Calculated properties

## Cu$_6$I$_4$S (P3m1)
r²SCAN+D3 results
net moment: 0.00 μB per atom